DFT results

Within MS-PBEl, a (11-20) film of TiMoC (about 8 Å thick) is found to have a calculated VBM–CBM gap of 0.00 eV. Within HSE06 hybrid DFT, a (110)-oriented surface of RuCo₂Ni₂Al₅ (No. 99) (slab thickness = 6.2 Å) is found to have a calculated VBM–CBM gap of 0.00 eV. Within MS-B86bl, a (100)-oriented surface of CaMnRhP₂ (No. 119) (slab thickness = 7.9 Å) is found to have a calculated VBM–CBM gap of 0.00 eV. Within HSE12s, the (001) surface of IrGeSe (P21) (14.2 Å film) is found to have a calculated VBM–CBM gap of 0.00 eV. A (10-10)-oriented surface of Hf₂Ni₄ZnAl (No. 164) (slab thickness = 7.0 Å) was studied in r2SCAN meta-GGA, where its calculated VBM–CBM gap equals 0.00 eV. A (001) film of Fe3Co4 (about 10 Å thick ({100} on the underlying cubic axes), with Mn for the outermost Co) was studied in r2SCAN meta-GGA, where its calculated VBM–CBM gap equals 0.00 eV. Within HISS, a (001)-oriented surface of YGeBi (No. 63) (slab thickness = 8.3 Å) is found to have a calculated VBM–CBM gap of 0.00 eV. A sheet of InGe6Te8 (R-3) (1 layer) was studied in HSE06 hybrid DFT, where its calculated VBM–CBM gap equals 0.00 eV.